Crystal  Symmetry  System  Method  Remark  Result
orthorhombic dimolybdenum carbide  Pbcn  migration of the F interstitial, in the fastest direction, along [001], under 1 bar of F2, as if the solution stayed dilute and no compound formed  RPBE + harmonic transition-state theory on rescaled r2SCAN geometries and vibrations  not checked against measurements  log10 P (permeability in atoms/m/s, T = 100 °C) -1.9; log10 P (permeability in atoms/m/s, T = 400 °C) 6.8; log10 P (permeability in atoms/m/s, T = 800 °C) 10.9
hexagonal pentatitanium trisilicide  P63/mcm  migration of the Ar interstitial, in the fastest direction, along [001], under 1 bar of Ar, as if the solution stayed dilute and no compound formed  PBEsol + harmonic transition-state theory on rescaled r2SCAN geometries and vibrations  not checked against measurements; one saddle of the network is mostly a move of host atoms, with an assumed prefactor  log10 P (permeability in atoms/m/s, T = 100 °C) -74.1; log10 P (permeability in atoms/m/s, T = 400 °C) -34.6; log10 P (permeability in atoms/m/s, T = 800 °C) -16.3
hexagonal rhenium  P63/mmc  migration of the N interstitial, in the fastest direction, along [001], under 1 bar of N2, as if the solution stayed dilute and no compound formed  RPBE + harmonic transition-state theory on rescaled r2SCAN geometries and vibrations  the same calculation in r2SCAN missed its lab check on diffusivities  log10 P (permeability in atoms/m/s, T = 100 °C) -15.6; log10 P (permeability in atoms/m/s, T = 400 °C) -0.2; log10 P (permeability in atoms/m/s, T = 800 °C) 7.0
cubic ScAl  Pm-3m  migration of the B interstitial, under 1 bar each of B2H6 and H2, as if the solution stayed dilute and no compound formed  RPBE + harmonic transition-state theory on rescaled r2SCAN geometries and vibrations  not checked against measurements; the whole cell distorts at a saddle, so it may depend much on the cell's size  log10 P (permeability in atoms/m/s, T = 100 °C) 7.0
cubic cobalt  Fm-3m  migration of the Br interstitial, ferromagnetic, on the way Br takes a site of Co and pushes that atom out, under 1 bar each of HBr and H2, as if the solution stayed dilute and no compound formed  PBEsol + harmonic transition-state theory on rescaled RPBE geometries and vibrations  not checked against measurements; the small cell strains the interstitial, raising its energy; the small cell strains the saddle, raising its energy; one saddle of the network is mostly a move of host atoms, with an assumed prefactor  log10 P (permeability in atoms/m/s, T = 100 °C) -78.2; log10 P (permeability in atoms/m/s, T = 400 °C) -35.2; log10 P (permeability in atoms/m/s, T = 800 °C) -15.2
TiAlN2  I41/amd  P migration by the interstitial mechanism, at rest P takes a site of N and pushes that atom out, in the fastest direction, within the (001) plane, under 1 bar of P2, as if the solution stayed dilute and no compound formed  RPBE + harmonic transition-state theory on rescaled r2SCAN geometries and vibrations  not checked against measurements; the small cell strains the interstitial, raising its energy; the small cell strains the saddle, raising its energy; one saddle of the network is mostly a move of host atoms, with an assumed prefactor  log10 P (permeability in atoms/m/s, T = 100 °C) -92.8; log10 P (permeability in atoms/m/s, T = 400 °C) -43.7; log10 P (permeability in atoms/m/s, T = 800 °C) -21.0
hexagonal vanadium disilicide  P6222  migration of the O interstitial, in the fastest direction, within the (001) plane, under 1 bar of O2, as if the solution stayed dilute and no compound formed  RPBE + harmonic transition-state theory on rescaled r2SCAN geometries and vibrations  not checked against measurements; a lower path may have been missed  log10 P (permeability in atoms/m/s, T = 100 °C) 5.0; log10 P (permeability in atoms/m/s, T = 400 °C) 10.4; log10 P (permeability in atoms/m/s, T = 800 °C) 13.0
cubic trinickel aluminide  Pm-3m  migration of the S interstitial, under 1 bar of S2, as if the solution stayed dilute and no compound formed  PBEsol + harmonic transition-state theory on rescaled r2SCAN geometries and vibrations  not checked against measurements; run without spin, though r2SCAN would give the crystal moments  log10 P (permeability in atoms/m/s, T = 100 °C) -8.3; log10 P (permeability in atoms/m/s, T = 400 °C) 3.3; log10 P (permeability in atoms/m/s, T = 800 °C) 8.8
cubic nickel  Fm-3m  migration of the I interstitial, ferromagnetic, at rest I takes a site of Ni and pushes that atom out, under 1 bar of I2, as if the solution stayed dilute and no compound formed  PBEsol + harmonic transition-state theory on rescaled RPBE geometries and vibrations  not checked against measurements; the lowest interstitial has a host atom off its site, which may take a high barrier to reach; in the undisturbed crystal it would dissolve less, bind to vacancies more strongly and perhaps move faster; the small cell strains the interstitial, raising its energy; the small cell strains the saddle, raising its energy  log10 P (permeability in atoms/m/s, T = 100 °C) -83.8; log10 P (permeability in atoms/m/s, T = 400 °C) -38.5; log10 P (permeability in atoms/m/s, T = 800 °C) -17.4
NiSi2  Fm-3m  F migration by the interstitial mechanism, under 1 bar each of HF and H2, as if the solution stayed dilute and no compound formed  PBEsol + harmonic transition-state theory on rescaled r2SCAN geometries and vibrations  not checked against measurements  log10 P (permeability in atoms/m/s, T = 100 °C) -26.7; log10 P (permeability in atoms/m/s, T = 400 °C) -6.7; log10 P (permeability in atoms/m/s, T = 800 °C) 2.7
trigonal tantalum hemicarbide  P-3m1  migration of the F interstitial, in the fastest direction, within the (001) plane, under 1 bar of F2, as if the solution stayed dilute and no compound formed  r2SCAN+rVV10 + harmonic transition-state theory on rescaled r2SCAN geometries and vibrations  not checked against measurements; one saddle of the network is mostly a move of host atoms, with an assumed prefactor; beyond the dilute limit, so only a formal value  log10 P (permeability in atoms/m/s, T = 100 °C) 7.0; log10 P (permeability in atoms/m/s, T = 400 °C) 11.7; log10 P (permeability in atoms/m/s, T = 800 °C) 14.0